Simulation summary

Calculations on an O atom (neighbours Ga at 1.85 Å (which has 4 O), Ga at 1.87 Å (4 O), Ga at 1.91 Å (5 O); 2.41 Å from the defect) at an O vacancy (charge +2; the missing O was bonded to 1 In and 3 Ga; nearest metals Ga at 2.1 Å, Ga at 2.2 Å, Ga at 2.3 Å, In at 2.5 Å and Ga at 3.1 Å) in amorphous In-Ga-Zn oxide (In:Ga:Zn = 1:4:1) with DFT-r2SCAN (remark: not checked against measurements; a learned potential made the glass; includes a lasting rearrangement of the glass; without the cell's charged background, about 0.2 eV higher per unit of positive charge; with the core hole its sign may differ) yield an O 1s BE shift (initial state only) vs. mean O BE of the defect-free film of 0.52 eV and an O 1s binding energy shift in the initial-state approximation, relative to the same atom without the defect of 0.75 eV. With DFT-PBEsol, we obtain for Zn diffusing interstitially in sinoite (disilicon dinitride oxide) (path: the lowest for long-range travel along one line, charge +2) (remark: not checked against measurements) a migration energy of 0.64 eV, a ΔVm (> 0 if the migration barrier rises under compression) of 13.4 Å3, a ∂Em/∂ε_biax in the (001) plane, tensile strain positive of -174 meV/% and a strain coefficient of the migration energy under uniaxial tension along [100] of 5 meV/%.